* a-InGaO (In:Ga = 1:1), 36 Ga atoms, pristine, quenched model 4: LAK on r2SCAN geometries (remark: such values missed their lab check; a learned potential made the glass) mean absolute C_Q(⁷¹Ga) (all sites) 15.3 MHz, mean gallium-71 quadrupolar coupling magnitude C_Q for the 27 atoms with 4 oxygen nearest neighbours 14.9 MHz, mean gallium-71 quadrupolar coupling magnitude C_Q for the 8 atoms with 5 oxygen nearest neighbours 16.5 MHz
* missing O atom near the interface of amorphous SiO2 with amorphous InGaZnO4, in the amorphous InGaZnO4, 3.1 Å away from interface 2: HSE06 (remark: one site in one model; the glass itself may hold the carrier; a lower structure may be missing; this method missed its lab check) (+2/0) charge transition level above the a-InGaZnO4 VBM 2.35 eV